First-principles data

Within HSE06, Rb2RhBr2F4 (space group #139) is found to have a calculated band gap of 1.80 eV. Within HSE06, Sb4S5Cl2 (space group Pnma) is found to have a calculated band gap of 2.39 eV. CuInVO5 (space group #14) was studied in HSE06, where its calculated least direct gap equals 3.48 eV. Y3Cu2Ga3 (space group #63) was studied in r2SCAN, where its interband ε2 (0.5 eV) equals 51, its interband ε2 (0.75 eV) equals 46, its interband ε2 (1 eV) equals 39, its interband ε2 (1.25 eV) equals 30, its interband ε2 (1.5 eV) equals 23 and its interband ε2 (2 eV) equals 13. Within r2SCAN, LaNiPdP2 (space group #129) is found to have a bulk modulus of 136 GPa. Ca4AgIn3 (space group #123) was studied in r2SCAN, where its reflectance (450 nm) equals 51 %, its reflectance (550 nm) equals 55 %, its reflectance (633 nm) equals 67 % and its reflectance (650 nm) equals 68 %. Bi3(O2)(PO4)3 (space group C2) was studied in r2SCAN, where its nearest neighbours (O–O) equals 1.21 Å, its nearest neighbours (P–O) equals 1.54 Å and its nearest neighbours (Bi–O) equals 2.22 Å. Within r2SCAN, Y3Pd5Cu2 (space group #127) is found to have an electrons per atom (filled shells, Y 4d) of 1.9, a band centre from the Fermi level (filled shells, Y 4d) of -2.59 eV, an electrons per atom (filled shells, Pd 4d) of 9.3, a band centre from the Fermi level (filled shells, Pd 4d) of -3.20 eV, an electrons per atom (filled shells, Cu 3d) of 9.7 and a band centre from the Fermi level (filled shells, Cu 3d) of -3.04 eV. Within r2SCAN, YMg14Fe (space group #38) is found to have a plasma frequency of 3.89 eV, a rms Fermi velocity of 5.20 ×10⁵ m/s, a resistivity times mean free path of 18.9 ×10⁻¹⁶ Ω m², a lowest plasma frequency of 2.71 eV, a highest plasma frequency of 4.48 eV and a resistivity times mean free path along best axis of 15.1 ×10⁻¹⁶ Ω m². SrNiIrB2 (space group #119) was studied in r2SCAN, where its states at the Fermi level equals 0.33 per eV per atom. HoYCr2O8 (space group F222) was studied in r2SCAN+U, where its mean electron effective mass equals 4.10 electron masses. Within r2SCAN, TlHgZrF7 (space group #63) is found to have an electrons per atom (filled shells, Tl 6s) of 1.9, a band centre from the valence band top (filled shells, Tl 6s) of -1.25 eV, an electrons per atom (filled shells, Tl 6p) of 0.3, a band centre from the valence band top (filled shells, Tl 6p) of -2.44 eV, an electrons per atom (filled shells, Hg 5d) of 9.9 and a band centre from the valence band top (filled shells, Hg 5d) of -3.21 eV. NiRh3Zn4 (space group #123) was studied in r2SCAN, where its resistivity times mean free path along worst axis equals 16.2 ×10⁻¹⁶ Ω m². Within r2SCAN shifted to the HSE06 gap, Sr3MgGe2O8 (space group #164) is found to have a refractive index at 589 nm (across c) of 1.77 and a refractive index at 589 nm (along c) of 1.83. Sr2AgTe3 (space group Cmcm) was studied in r2SCAN+rVV10, where its formation energy equals -1.26 eV per atom. Within r2SCAN, Mg3B7O13Cl (space group #219) is found to have a field gradient Vzz (Mg) of 4.26 ×10²¹ V/m², a field gradient's asymmetry (Mg) of 0.00, a quadrupole coupling size (Mg) of 20.5 MHz, a highest NQR line (Mg) of 6.15 MHz and a field gradient Vzz (Cl) of 0.00 ×10²¹ V/m². Within r2SCAN, Ti4GaC2Sb (space group #187) is found to have an interband ε2 (0.5 eV) of 79, an interband ε2 (0.75 eV) of 49, an interband ε2 (1 eV) of 34, an interband ε2 (1.25 eV) of 28, an interband ε2 (1.5 eV) of 26 and an interband ε2 (2 eV) of 17. Na2SrSn3O8 (space group #160) was studied in r2SCAN shifted to the HSE06 gap, where its refractive index at long wavelengths equals 1.78, its electronic permittivity equals 3.18, its refractive index at 589 nm equals 1.81, its birefringence at long wavelengths equals 0.065, its birefringence at 589 nm equals 0.070 and its Abbe number equals 33. Within r2SCAN+U, NaBaFeAmO6 (space group #216) is found to have a formation energy of -2.30 eV per atom. Within r2SCAN, IrPdSi2 (space group #26) is found to have a resistivity times mean free path along worst axis of 52.7 ×10⁻¹⁶ Ω m². gallium fluoride (space group #63) was studied in r2SCAN, where its elastic constant (C44) equals 29.5 GPa, its elastic constant (C55) equals 28.7 GPa and its elastic constant (C66) equals 58.9 GPa. Within HSE06, Sr3Mn2O5Cl2 (space group #139) is found to have a calculated gap of one spin of 4.84 eV. Within r2SCAN+rVV10 shifted to the HSE06 gap, RbNaRhCl6 (space group #149) is found to have a refractive index at 589 nm (across c) of 1.86 and a refractive index at 589 nm (along c) of 2.20. AgBi2F8 (space group #12) was studied in r2SCAN, where its nearest neighbours (Ag–F) equals 2.12 Å and its nearest neighbours (Bi–F) equals 2.18 Å.